{"formula": "AlRu", "sg": "No. 221", "case": "free-standing 1.12 nm thick (111) film, thickness 13 atomic layers, two Al-terminated surfaces, plus an ordered top-side F adlayer, areal density 6.5 at./nm², T = 300 K, I ∥ [1-21]", "xc": "r²SCAN", "remark": "not checked against measurements", "ballistic conductance per unit width for a Fermi level shift of -0.2 eV [G₀/nm]": 12.4, "ballistic conductance per unit width for a Fermi level shift of -0.1 eV [G₀/nm]": 11.9, "ballistic conductance per unit width for a Fermi level shift of +0.1 eV [G₀/nm]": 10.1, "ballistic conductance per unit width for a Fermi level shift of +0.2 eV [G₀/nm]": 9.08}
{"formula": "Al2Au", "sg": "No. 225", "case": "free-standing 2.34 nm thick (110) film, 11-monolayer film, J ∥ [001], 300 K", "xc": "r²SCAN", "remark": "not checked against measurements", "ballistic conductance per unit width for a Fermi level shift of -0.2 eV [G₀/nm]": 19.3, "ballistic conductance per unit width for a Fermi level shift of -0.1 eV [G₀/nm]": 18.6, "ballistic conductance per unit width for a Fermi level shift of +0.1 eV [G₀/nm]": 16.2, "ballistic conductance per unit width for a Fermi level shift of +0.2 eV [G₀/nm]": 16.6}
{"formula": "AlNb3", "sg": "No. 223", "case": "free-standing 0.64 nm thick (111) film, 9 atomic layers, Al-terminated on both sides, T = 300 K, transport along [10-1]", "xc": "r²SCAN", "remark": "not checked against measurements", "ballistic conductance per unit width for a Fermi level shift of -0.2 eV [G₀/nm]": 3.61, "ballistic conductance per unit width for a Fermi level shift of -0.1 eV [G₀/nm]": 3.34, "ballistic conductance per unit width for a Fermi level shift of +0.1 eV [G₀/nm]": 2.42, "ballistic conductance per unit width for a Fermi level shift of +0.2 eV [G₀/nm]": 2.27}
{"formula": "CoSi", "sg": "No. 198", "case": "free-standing 0.62 nm thick (110) film, 12 atomic planes, Si termination top and bottom (cut 0.58 Å above the next Co/Si plane), top face with an ordered N layer of 3.7 nm⁻², 300 K, I ∥ [001]", "xc": "RPBE on rescaled r2SCAN geometries", "remark": "not checked against measurements; functionals differ widely on its moments", "ballistic conductance per unit width for a Fermi level shift of -0.2 eV [G₀/nm]": 2.19, "ballistic conductance per unit width for a Fermi level shift of -0.1 eV [G₀/nm]": 1.97, "ballistic conductance per unit width for a Fermi level shift of +0.1 eV [G₀/nm]": 2.36, "ballistic conductance per unit width for a Fermi level shift of +0.2 eV [G₀/nm]": 2.50}
{"formula": "Cu", "sg": "No. 225", "case": "free-standing 1.14 nm thick (110) film, slab of 9 atomic layers, ordered Cl adlayer (5.5 atoms/nm²) on the top surface, 300 K, transport along [001]", "xc": "r²SCAN", "remark": "not checked against measurements", "ballistic conductance per unit width [G₀/nm]": 11.8, "conductance per unit cross-section in the ballistic limit [×10¹⁵ S/m²]": 0.806, "ballistic conductance per unit area relative to bulk": 0.728, "(σ/τ)/(σ/τ)_bulk at equal constant τ": 0.555, "ballistic conductance relative to the clean film along the same crystal direction": 0.837}
{"formula": "Al3Pt2", "sg": "No. 164", "case": "free-standing 1.04 nm thick (0001) film, slab of 10 atomic planes cleaved to leave Al 0.97 Å above the underlying Pt plane on each face, conduction along [1-100] at 300 K", "xc": "PBEsol on rescaled r2SCAN geometries", "remark": "not checked against measurements", "ballistic conductance per unit width for a Fermi level shift of -0.2 eV [G₀/nm]": 6.96, "ballistic conductance per unit width for a Fermi level shift of -0.1 eV [G₀/nm]": 6.52, "ballistic conductance per unit width for a Fermi level shift of +0.1 eV [G₀/nm]": 5.45, "ballistic conductance per unit width for a Fermi level shift of +0.2 eV [G₀/nm]": 5.22}
{"formula": "Os", "sg": "No. 194", "case": "free-standing 1.08 nm thick (0001) film, slab of 5 atomic layers, ordered Cl adlayer (7.7 atoms/nm²) on the top surface, 300 K, transport along [1-100]", "xc": "r²SCAN", "remark": "not checked against measurements; the adsorbed atoms are so close that they probably repel and overlap", "ballistic conductance per unit width for a Fermi level shift of -0.2 eV [G₀/nm]": 15.7, "ballistic conductance per unit width for a Fermi level shift of -0.1 eV [G₀/nm]": 17.0, "ballistic conductance per unit width for a Fermi level shift of +0.1 eV [G₀/nm]": 17.4, "ballistic conductance per unit width for a Fermi level shift of +0.2 eV [G₀/nm]": 18.1}
{"formula": "Ni", "sg": "No. 225", "case": "free-standing 1.1 nm thick (110) film, 9-monolayer film, J ∥ [001], 300 K", "xc": "RPBE on rescaled PBEsol geometries", "remark": "not checked against measurements", "ballistic conductance per unit width for a Fermi level shift of -0.2 eV [G₀/nm]": 15.0, "ballistic conductance per unit width for a Fermi level shift of -0.1 eV [G₀/nm]": 16.8, "ballistic conductance per unit width for a Fermi level shift of +0.1 eV [G₀/nm]": 19.7, "ballistic conductance per unit width for a Fermi level shift of +0.2 eV [G₀/nm]": 16.7}
{"formula": "Mo2N", "sg": "I41/amd", "case": "free-standing 0.85 nm thick (100) film, 4 atomic layers, 300 K, current along [001]", "xc": "PBEsol + non-self-consistent spin-orbit coupling on rescaled r2SCAN geometries", "remark": "not checked against measurements", "ballistic conductance per unit width for a Fermi level shift of -0.2 eV [G₀/nm]": 4.57, "ballistic conductance per unit width for a Fermi level shift of -0.1 eV [G₀/nm]": 4.13, "ballistic conductance per unit width for a Fermi level shift of +0.1 eV [G₀/nm]": 4.48, "ballistic conductance per unit width for a Fermi level shift of +0.2 eV [G₀/nm]": 5.65}
{"formula": "CTa", "sg": "No. 225", "case": "free-standing 0.39 nm thick (111) film, 3 atomic layers, Ta-terminated on both sides, T = 300 K, transport along [1-21]", "xc": "PBEsol on rescaled r2SCAN geometries", "remark": "not checked against measurements", "ballistic conductance per unit width [G₀/nm]": 5.79, "conductance per unit cross-section in the ballistic limit [×10¹⁵ S/m²]": 1.17, "ballistic conductance per unit area relative to bulk": 1.05, "(σ/τ)/(σ/τ)_bulk at equal constant τ": 0.420}
{"formula": "NTa2", "sg": "No. 164", "case": "free-standing 0.44 nm thick (10-10) film, 5 atomic planes, both surfaces truncated at the Ta plane 0.89 Å above the next Ta plane, current in the [1-210] direction at 300 K", "xc": "RPBE on rescaled r2SCAN geometries", "remark": "not checked against measurements", "ballistic conductance per unit width [G₀/nm]": 6.89, "conductance per unit cross-section in the ballistic limit [×10¹⁵ S/m²]": 1.19, "ballistic conductance per unit area relative to bulk": 1.75, "(σ/τ)/(σ/τ)_bulk at equal constant τ": 1.19}
{"formula": "ZrSi2", "sg": "Cmcm", "case": "free-standing 1.73 nm thick (010) film, 11 atomic layers, both faces Si-terminated and cut 2.14 Å above the next Zr layer, 300 K, current along [001]", "xc": "r²SCAN", "remark": "not checked against measurements", "ballistic conductance per unit width for a Fermi level shift of -0.2 eV [G₀/nm]": 13.4, "ballistic conductance per unit width for a Fermi level shift of -0.1 eV [G₀/nm]": 13.2, "ballistic conductance per unit width for a Fermi level shift of +0.1 eV [G₀/nm]": 11.2, "ballistic conductance per unit width for a Fermi level shift of +0.2 eV [G₀/nm]": 10.6}
{"formula": "Mo3Si", "sg": "No. 223", "case": "free-standing 0.74 nm thick (111) film, 11 atomic layers, Si-terminated on both sides, T = 300 K, transport along [10-1]", "xc": "r²SCAN", "remark": "not checked against measurements", "ballistic conductance per unit width for a Fermi level shift of -0.2 eV [G₀/nm]": 3.79, "ballistic conductance per unit width for a Fermi level shift of -0.1 eV [G₀/nm]": 3.24, "ballistic conductance per unit width for a Fermi level shift of +0.1 eV [G₀/nm]": 2.01, "ballistic conductance per unit width for a Fermi level shift of +0.2 eV [G₀/nm]": 1.91}
{"formula": "HfN", "sg": "No. 225", "case": "free-standing 0.9 nm thick (100) film, 4-monolayer film, J ∥ [011], 300 K", "xc": "PBEsol on rescaled r2SCAN geometries", "remark": "not checked against measurements", "ballistic conductance per unit width [G₀/nm]": 12.9, "conductance per unit cross-section in the ballistic limit [×10¹⁵ S/m²]": 1.11, "ballistic conductance per unit area relative to bulk": 0.949, "(σ/τ)/(σ/τ)_bulk at equal constant τ": 0.739}
{"formula": "AlOs", "sg": "No. 221", "case": "free-standing 0.75 nm thick (100) film, 5 atomic layers, Al-terminated on both sides, T = 300 K, transport along [010]", "xc": "RPBE on rescaled r2SCAN geometries", "remark": "not checked against measurements", "ballistic conductance per unit width for a Fermi level shift of -0.2 eV [G₀/nm]": 7.42, "ballistic conductance per unit width for a Fermi level shift of -0.1 eV [G₀/nm]": 6.16, "ballistic conductance per unit width for a Fermi level shift of +0.1 eV [G₀/nm]": 4.98, "ballistic conductance per unit width for a Fermi level shift of +0.2 eV [G₀/nm]": 4.37}
{"formula": "PtAl2", "sg": "Fm-3m", "case": "free-standing 0.79 nm thick (100) film, 5 atomic layers, both faces Al-terminated, 300 K, current along [001]", "xc": "RPBE on rescaled r2SCAN geometries", "remark": "not checked against measurements", "ballistic conductance per unit width [G₀/nm]": 8.80, "conductance per unit cross-section in the ballistic limit [×10¹⁵ S/m²]": 0.856, "ballistic conductance per unit area relative to bulk": 0.952, "(σ/τ)/(σ/τ)_bulk at equal constant τ": 0.837}
{"formula": "NbP", "sg": "No. 109", "case": "free-standing 0.67 nm thick (100) film, slab of 4 atomic layers, ordered F adlayer (2.6 atoms/nm²) on the top surface, 300 K, transport along [010]", "xc": "PBEsol + non-self-consistent spin-orbit coupling on rescaled r2SCAN geometries", "remark": "not checked against measurements", "ballistic conductance per unit width [G₀/nm]": 3.33, "conductance per unit cross-section in the ballistic limit [×10¹⁵ S/m²]": 0.388, "ballistic conductance per unit area relative to bulk": 6.67, "(σ/τ)/(σ/τ)_bulk at equal constant τ": 3.64, "ballistic conductance relative to the clean film along the same crystal direction": 0.818}
{"formula": "Al3Ir", "sg": "P63/mmc", "case": "free-standing 1.94 nm thick (10-10) film, 16 atomic layers, both faces Al-terminated, 300 K, current along [1-210]", "xc": "PBEsol on rescaled r2SCAN geometries", "remark": "not checked against measurements; partly reconstructed from the ideal cut", "ballistic conductance per unit width for a Fermi level shift of -0.2 eV [G₀/nm]": 11.5, "ballistic conductance per unit width for a Fermi level shift of -0.1 eV [G₀/nm]": 10.2, "ballistic conductance per unit width for a Fermi level shift of +0.1 eV [G₀/nm]": 8.97, "ballistic conductance per unit width for a Fermi level shift of +0.2 eV [G₀/nm]": 7.97}
{"formula": "Au", "sg": "No. 225", "case": "free-standing 1.19 nm thick (111) film, slab of 5 atomic layers, ordered H adlayer (6.8 atoms/nm²) on the top surface, 300 K, transport along [1-21]", "xc": "PBEsol on rescaled r2SCAN geometries", "remark": "not checked against measurements", "ballistic conductance per unit width for a Fermi level shift of -0.2 eV [G₀/nm]": 10.6, "ballistic conductance per unit width for a Fermi level shift of -0.1 eV [G₀/nm]": 10.7, "ballistic conductance per unit width for a Fermi level shift of +0.1 eV [G₀/nm]": 10.2, "ballistic conductance per unit width for a Fermi level shift of +0.2 eV [G₀/nm]": 10.9}
{"formula": "HfSi2", "sg": "No. 63", "case": "free-standing 3.89 nm thick (010) film, slab of 26 atomic planes cleaved to leave Si 2.10 Å above the underlying Hf plane on each face, conduction along [001] at 300 K", "xc": "PBEsol + non-self-consistent spin-orbit coupling on rescaled r2SCAN geometries", "remark": "not checked against measurements", "ballistic conductance per unit width for a Fermi level shift of -0.2 eV [G₀/nm]": 19.2, "ballistic conductance per unit width for a Fermi level shift of -0.1 eV [G₀/nm]": 18.7, "ballistic conductance per unit width for a Fermi level shift of +0.1 eV [G₀/nm]": 19.6, "ballistic conductance per unit width for a Fermi level shift of +0.2 eV [G₀/nm]": 21.1}
{"formula": "AlPt", "sg": "No. 198", "case": "free-standing 1.22 nm thick (100) film, thickness: 10 atomic layers, both terminations: Al/Pt, cut 0.92 Å above the next Al/Pt layer, top-face adsorbate: F (ordered, 4.2 atoms/nm²), T: 300 K, current: in-plane <100> axis of lower conductance", "xc": "RPBE on rescaled r2SCAN geometries", "remark": "not checked against measurements", "ballistic conductance per unit width [G₀/nm]": 4.23, "conductance per unit cross-section in the ballistic limit [×10¹⁵ S/m²]": 0.265, "ballistic conductance per unit area relative to bulk": 1.14, "(σ/τ)/(σ/τ)_bulk at equal constant τ": 0.964, "ballistic conductance relative to the clean film along the same crystal direction": 0.811}
{"formula": "TaN", "sg": "Fm-3m", "case": "free-standing 2.2 nm thick (100) film, 10 atomic layers, 300 K, current along [011]", "xc": "r²SCAN", "remark": "not checked against measurements", "ballistic conductance per unit width for a Fermi level shift of -0.2 eV [G₀/nm]": 32.2, "ballistic conductance per unit width for a Fermi level shift of -0.1 eV [G₀/nm]": 32.1, "ballistic conductance per unit width for a Fermi level shift of +0.1 eV [G₀/nm]": 30.8, "ballistic conductance per unit width for a Fermi level shift of +0.2 eV [G₀/nm]": 30.3}
{"formula": "Nb", "sg": "No. 229", "case": "free-standing 0.7 nm thick (110) film, slab of 3 atomic layers, ordered H adlayer (6.4 atoms/nm²) on the top surface, 300 K, transport along [001]", "xc": "r²SCAN", "remark": "not checked against measurements", "ballistic conductance per unit width [G₀/nm]": 12.5, "conductance per unit cross-section in the ballistic limit [×10¹⁵ S/m²]": 1.37, "ballistic conductance per unit area relative to bulk": 0.719, "(σ/τ)/(σ/τ)_bulk at equal constant τ": 0.674, "ballistic conductance relative to the clean film along the same crystal direction": 0.809}
{"formula": "Al3Sc", "sg": "No. 221", "case": "free-standing 1.3 nm thick (110) film, thickness 9 atomic layers, two Al-terminated surfaces, plus an ordered top-side F adlayer, areal density 4.2 at./nm², T = 300 K, I ∥ [001]", "xc": "PBEsol on rescaled r2SCAN geometries", "remark": "not checked against measurements", "ballistic conductance per unit width [G₀/nm]": 9.59, "conductance per unit cross-section in the ballistic limit [×10¹⁵ S/m²]": 0.573, "ballistic conductance per unit area relative to bulk": 0.981, "(σ/τ)/(σ/τ)_bulk at equal constant τ": 0.666, "ballistic conductance relative to the clean film along the same crystal direction": 0.917}
{"formula": "MoSi2", "sg": "I4/mmm", "case": "free-standing 2.94 nm thick (110) film, 13 atomic layers, with 5.6 F atoms/nm² adsorbed in an ordered layer on the top face, 300 K, current along [1-1-1]", "xc": "RPBE on rescaled r2SCAN geometries", "remark": "not checked against measurements", "ballistic conductance per unit width for a Fermi level shift of -0.2 eV [G₀/nm]": 9.52, "ballistic conductance per unit width for a Fermi level shift of -0.1 eV [G₀/nm]": 7.50, "ballistic conductance per unit width for a Fermi level shift of +0.1 eV [G₀/nm]": 7.97, "ballistic conductance per unit width for a Fermi level shift of +0.2 eV [G₀/nm]": 7.69}
{"formula": "OsSi", "sg": "No. 221", "case": "free-standing 0.42 nm thick (110) film, 2-monolayer film, J ∥ [1-10], 300 K", "xc": "r²SCAN", "remark": "not checked against measurements", "ballistic conductance per unit width for a Fermi level shift of -0.2 eV [G₀/nm]": 6.12, "ballistic conductance per unit width for a Fermi level shift of -0.1 eV [G₀/nm]": 6.02, "ballistic conductance per unit width for a Fermi level shift of +0.1 eV [G₀/nm]": 7.11, "ballistic conductance per unit width for a Fermi level shift of +0.2 eV [G₀/nm]": 6.81}
{"formula": "Si2Ta", "sg": "No. 180", "case": "free-standing 1.2 nm thick (10-10) film, 17 atomic planes, both surfaces truncated at the Si plane 0.66 Å above the next Si plane, current in the [0001] direction at 300 K", "xc": "RPBE on rescaled r2SCAN geometries", "remark": "not checked against measurements", "ballistic conductance per unit width for a Fermi level shift of -0.2 eV [G₀/nm]": 2.52, "ballistic conductance per unit width for a Fermi level shift of -0.1 eV [G₀/nm]": 4.09, "ballistic conductance per unit width for a Fermi level shift of +0.1 eV [G₀/nm]": 5.81, "ballistic conductance per unit width for a Fermi level shift of +0.2 eV [G₀/nm]": 4.81}
{"formula": "Al3Os2", "sg": "No. 139", "case": "free-standing 1.1 nm thick (110) film, 5-monolayer film, J ∥ [1-10], 300 K", "xc": "r²SCAN", "remark": "not checked against measurements", "ballistic conductance per unit width [G₀/nm]": 7.83, "conductance per unit cross-section in the ballistic limit [×10¹⁵ S/m²]": 0.553, "ballistic conductance per unit area relative to bulk": 0.990, "(σ/τ)/(σ/τ)_bulk at equal constant τ": 0.568}
{"formula": "Re", "sg": "No. 194", "case": "free-standing 1.05 nm thick (10-11) film, 10 atomic planes, top and bottom Re-terminated and truncated 0.35 Å above the next plane, [1-210] transport at 300 K", "xc": "r²SCAN", "remark": "not checked against measurements", "ballistic conductance per unit width for a Fermi level shift of -0.2 eV [G₀/nm]": 16.0, "ballistic conductance per unit width for a Fermi level shift of -0.1 eV [G₀/nm]": 15.5, "ballistic conductance per unit width for a Fermi level shift of +0.1 eV [G₀/nm]": 15.1, "ballistic conductance per unit width for a Fermi level shift of +0.2 eV [G₀/nm]": 16.6}